First-principles data

We ran r2SCAN meta-GGA on Ru5Si3 [Pbam] and found that its redness a* less yellowness b* is 3.7. When AgMg2InTe4 [Pmn2_1] is calculated with HSE06 hybrid DFT, the calculated band gap is 2.07 eV. We ran r2SCAN meta-GGA on PtAs [P-3m1] and found that its bulk modulus is 132 GPa. We ran r2SCAN+rVV10 on LiIn3Sb2Te2 [P-4m2] and found that its calculated band gap is 0.61 eV. When LaIn3S6 [P2_1/m] is calculated with strained cells' levels (r2SCAN, without spin-orbit coupling), the electrons' deformation potential is 4.5 eV. When a (010)-oriented ErNiAl4 surface [Cmcm] (nonmagnetic calculation) is calculated with r2SCAN meta-GGA, the surface energy is 1.47 J/m². We ran r2SCAN+U on ZrWO4 [I4_1/amd] and found that its density is 8.87 g/cm³ and its energy above competing phases is 42 meV/atom. We ran r2SCAN+rVV10 on PbSn3Se4 [Pm] and found that its shear modulus is 19 GPa and its Young's modulus is 48 GPa. We ran DFT (PBEsol) on antiperovskite Cr3GaN [Pm-3m] and found that its magnetic moment is 0.00 μB per atom. When a (201)-oriented Ta3Ga2 surface [P4/mbm] is calculated with r2SCAN meta-GGA, the surface energy is 2.48 J/m². When the (011) surface of Hg5Pb [Pmmn] is calculated with r2SCAN+rVV10, the surface energy is 0.48 J/m². When Hf3SiC [Cmcm] is calculated with the RPA on the rivals' mixture (on r2SCAN's orbitals), the energy above the rivals' mixture by the RPA is 46 meV per atom.